Computed values

Q: What does r2SCAN give for AlZr2Se (space group Cmcm)?
A: The stiffness matrix element C44 is 39.7 GPa, the stiffness matrix element C55 is 120 GPa and the stiffness matrix element C66 is 45.2 GPa.

Q: What does r2SCAN give for Ca3In4Sn (space group Cmcm)?
A: The stiffness matrix element C44 is 24.8 GPa, the stiffness matrix element C55 is 25.4 GPa and the stiffness matrix element C66 is 18.6 GPa.

Task: estimate the r2SCAN result for Ba2B2O5 (space group P2_1/c).
Answer: stiffness matrix element C44 16.0 GPa, stiffness matrix element C55 25.0 GPa, stiffness matrix element C66 27.0 GPa, stiffness matrix element C15 -7.4 GPa, stiffness matrix element C25 -6.4 GPa and stiffness matrix element C35 -19.5 GPa

Task: estimate the r2SCAN result for Mo2Sr5N7 (space group P-1).
Answer: stiffness matrix element C24 -5.4 GPa, stiffness matrix element C25 13.6 GPa, stiffness matrix element C26 -12.4 GPa, stiffness matrix element C34 5.8 GPa, stiffness matrix element C35 9.1 GPa and stiffness matrix element C36 -1.3 GPa

Q: What does r2SCAN give for YB3O6 (space group Ibam)?
A: The stiffness matrix element C11 is 217 GPa, the stiffness matrix element C12 is 75.1 GPa, the stiffness matrix element C13 is 72.0 GPa, the stiffness matrix element C22 is 282 GPa, the stiffness matrix element C23 is 151 GPa and the stiffness matrix element C33 is 353 GPa.

Task: estimate the r2SCAN result for Y2GeAs (space group Cmcm).
Answer: stiffness matrix element C11 153 GPa, stiffness matrix element C12 38.5 GPa, stiffness matrix element C13 72.2 GPa, stiffness matrix element C22 163 GPa, stiffness matrix element C23 25.2 GPa and stiffness matrix element C33 145 GPa

Q: What does r2SCAN give for AuZr6Te2 (space group P-62m)?
A: The stiffness matrix element C11 is 199 GPa, the stiffness matrix element C12 is 91.5 GPa, the stiffness matrix element C13 is 86.4 GPa, the stiffness matrix element C33 is 169 GPa and the stiffness matrix element C44 is 56.1 GPa.

Task: estimate the r2SCAN result for Mg2Li2Si4O11 (space group P-1).
Answer: stiffness matrix element C44 50.9 GPa, stiffness matrix element C55 64.6 GPa, stiffness matrix element C66 26.9 GPa, stiffness matrix element C14 -18.1 GPa, stiffness matrix element C15 3.1 GPa and stiffness matrix element C16 9.5 GPa